Tl2WO4 (I-42m) by HSE06 -> calculated minimum direct energy gap 4.566 eV